Simulation summary

Ga2AlP2As in P3m1, #156, Sn substitutional on P (Sn_{P}) (site 3 of 4), 1/12 substitution | MS2 | calculated maximum gap around the Fermi energy 1.128 eV | calculated energy of the lowest unoccupied state relative to the highest occupied state 0.000 eV
CsMg2Zn2As3 in P-4m2, #115 | HISS | calculated maximum gap around the Fermi energy 1.811 eV | calculated energy of the lowest unoccupied state relative to the highest occupied state 1.811 eV